Computed values

DFT (r2SCAN) run on hexagonal Ga₂S₃, titanium incorporated on the gallium sublattice (site 1 of 2), 1 in every 12 substituted finished: net spin moment of the cell = 1 μB, largest spin moment on one atom = 0.800 μB
CAM-B3LYP run on HP3-SiS₂, manganese incorporated on the silicon sublattice, 1 in every 8 substituted (remark: doubtful) finished: calculated widest gap near the Fermi level = 1.702 eV
r2SCAN+D3(BJ) run on La₂ScRh₄Ge₃ [C222], bismuth incorporated on the germanium sublattice (8-fold site), 1 in every 9 substituted finished: density of states within about 0.4 eV of the Fermi level = 0.550 states/eV per atom
DFT (r2SCAN) run on Na5AgAs2S8 [Pm] (remark: doubtful) finished: extinction coefficient at 589 nm = 0.015